r2SCAN run on Ca2Pd9Bi (space group P4/mmm), neutral Pd monovacancy (site 3 of 4), supercell of 24 atoms finished: N(E) within ~0.4 eV of EF = 0.499 states/eV per atom